Compound & System & Functional & Remark & Total net spin on germanium atoms [electrons] & Total net spin on lanthanum atoms [electrons] & Total net spin on oxygen atoms [electrons] \\
\hline
hexagonal La$_2$O$_3$ & germanium-on-lanthanum substitution, q = -2, S = 1/2, approximately C1 symmetry & HSE06 hybrid DFT & this charge is never the stable one & 0.50 & 0.15 & 0.35 \\